Computed values

At the r2SCAN molecular dynamics level, the recoil ejection of TiCl from the surface of Cl-modified TiN(100) (1.4 Cl nm⁻² added to the bare surface) (COM kick to TiCl along the outward normal, E_recoil = 8.739 eV, 5 Ti-N bonds to slab, group's Ti at depth 2.35 Å from topmost atom, A_cell = 0.71 nm², T = 0 K, one run) shows a net restoring force F acting on the recoiling TiCl at 153.86 fs of 0.55 eV/Å and a net restoring force F acting on the recoiling TiCl at 201.58 fs of 0.22 eV/Å.